DFT results

## RbLaPd2H6 (space group C2/c)
HSE06 results
calculated VBM–CBM gap: 1.5 eV